Simulation summary

- the reactant complex of the gas-phase protolysis MoO2(CH3O)Br + CH3OH → MoO2(CH3O)2 + HBr, singlet: ωB97X-D3(BJ) Mo–Br separation for the bond that undergoes scission in the reaction 2.50 Å, Mayer bond order for the molybdenum–bromine bond that undergoes cleavage in the reaction 0.86, H–O separation for the bond that undergoes scission in the reaction 0.97 Å, Mayer bond order for the hydrogen–oxygen bond that undergoes cleavage in the reaction 0.94, d(Mo–O) for the bond formed by the reaction 2.29 Å, Mo–O Mayer BO (bond made in the reaction) 0.30